## substitutional Sn at the Si site 3.4 Å below the Si/Ti-terminated TiSi(210) surface, axes labelled so that b < c < a
rev-vdW-DF2 results
vertical offset of Sn above the highest atoms of the clean substrate: -3.26 Å
Sn displacement from the ideal lattice site: 0.15 Å
Sn–Si nearest-neighbour distance: 2.55 Å
Sn–Ti nearest-neighbour distance: 2.62 Å
net Bader charge of Sn: -0.89 e
maximum displacement of the host atoms: 0.23 Å